{"formula": "Sc2Pt2In", "sg": "P4/mbm", "case": "(100) surface, 11.3 Å film", "xc": "LDA", "work function [eV]": 3.37}
{"formula": "AsPdRh", "case": "(10-10) film, about 11 Å thick (on the ordered crystal's own axes), with Pt for the outermost Pd", "xc": "HSE06", "work function [eV]": 5.05}
{"formula": "Co₂Ga₃Mn (110) surface", "sg": "P4/mmm", "case": "3.9 Å film", "xc": "PBEsol", "work function [eV]": 4.64}
{"formula": "Ca₃CuRh (001) surface", "sg": "Pmmn", "case": "12.9 Å film", "xc": "rVV10", "work function [eV]": 3.48}
{"formula": "Ag₂Ca₄GaIn (112̄0) surface", "sg": "R3̄m", "case": "13.0 Å film", "xc": "HSE06", "work function [eV]": 3.21}
{"formula": "Ca3Pd2Au", "case": "(110) film, about 7 Å thick, with Hg for the outermost Au", "xc": "WC", "work function [eV]": 3.12}
{"formula": "NbW6Mo5", "sg": "Immm", "case": "(001) surface, 13.4 Å film", "xc": "r2SCAN", "work function [eV]": 4.65}
{"formula": "Hf₃IrMn₂ (101) surface", "sg": "P4/mmm", "case": "12.0 Å film", "xc": "GAM", "work function [eV]": 3.40}
{"formula": "Au₂SnSrZn (100) surface", "sg": "I4̄m2", "case": "6.6 Å film", "xc": "SG4", "work function [eV]": 3.71}
{"formula": "NbRh₅Zr₆ (001) surface", "sg": "Immm", "case": "6.9 Å film", "xc": "r²SCAN+SOC", "work function [eV]": 4.05}
{"formula": "Ni₅Sc₄Zn (110) surface", "sg": "P4/mmm", "case": "8.8 Å film", "xc": "HSE06", "work function [eV]": 3.68}
{"formula": "Ru₆Ti₅W", "case": "(001) film, about 13 Å thick ({110} on the underlying cubic axes)", "xc": "optB88-vdW", "work function [eV]": 4.29}
{"formula": "BaZn (110) surface", "sg": "Pm3̄m", "case": "5.6 Å film", "xc": "PBEsol", "work function [eV]": 2.45}
{"formula": "Mo₃Nb₂Ti (110) surface", "sg": "P4/mmm", "case": "9.0 Å film", "xc": "HSE06", "work function [eV]": 4.58}
{"formula": "AlNZr₃", "case": "(110) film, about 10 Å thick", "xc": "HSE06", "work function [eV]": 3.21}
{"formula": "Al₂C₃Th₂ (010) surface", "sg": "Pnnm", "case": "11.5 Å film", "xc": "r2SCAN", "work function [eV]": 2.92}
{"formula": "FePd4", "sg": "I4/m", "case": "(110) surface, 12.9 Å film", "xc": "PBEsol", "work function [eV]": 4.73}
{"formula": "InMg₅Pt₆ (001) surface", "sg": "Immm", "case": "6.3 Å film", "xc": "PBEsol", "work function [eV]": 4.33}
{"formula": "Y3Co", "sg": "Pnma", "case": "(100) surface, 10.3 Å film", "xc": "HSE06", "work function [eV]": 2.72}
{"formula": "TiTa2Ru4Al", "sg": "P4/mmm", "case": "(110) surface, 4.4 Å film", "xc": "r²SCAN+SOC", "work function [eV]": 4.59}
{"formula": "Nb5Co", "sg": "Cmmm", "case": "(100) surface, 9.1 Å film", "xc": "r2SCAN", "work function [eV]": 4.42}
{"formula": "CN₂Zr₆ (101̄0) surface", "sg": "P3̄1m", "case": "19.6 Å film", "xc": "HSE06", "work function [eV]": 3.03}
{"formula": "MoS₃SeTa", "sg": "Cm", "case": "sheet, 2 layers", "xc": "r2SCAN", "remark": "doubtful", "work function [eV]": 5.93}
{"formula": "CoPtSi₂ (001) surface", "sg": "P2₁", "case": "9.4 Å film", "xc": "PBEsol", "work function [eV]": 5.08}
{"formula": "MgLaRhGe2", "sg": "I-4m2", "case": "(100) surface, 8.3 Å film", "xc": "r2SCAN", "work function [eV]": 3.32}
{"formula": "Ti6BP2", "sg": "P-62m", "case": "(10-10) surface, 5.6 Å film", "xc": "PBEsol", "work function [eV]": 3.93}
{"formula": "ScSe", "sg": "P-6m2", "case": "(11-20) surface, 16.3 Å film", "xc": "PBEsol", "work function [eV]": 3.29}
{"formula": "Hf₄PdRh (100) surface", "sg": "Cmmm", "case": "4.6 Å film", "xc": "HSE06", "work function [eV]": 3.85}
{"formula": "Co₂NiRh (110) surface", "sg": "P4mm", "case": "7.2 Å film", "xc": "rMS-RPBEl", "work function [eV]": 4.45}
{"formula": "Sc₂Y₃ (112̄0) surface", "sg": "R3̄m", "case": "3.4 Å film", "xc": "WC", "work function [eV]": 2.21}
{"formula": "D019 Ir₃Mo (0001) surface", "case": "8.7 Å film", "xc": "optB88-vdW", "work function [eV]": 5.07}
{"formula": "GeNiSr₂ (112̄0) surface", "sg": "R3m", "case": "10.5 Å film", "xc": "PBEsol", "work function [eV]": 2.88}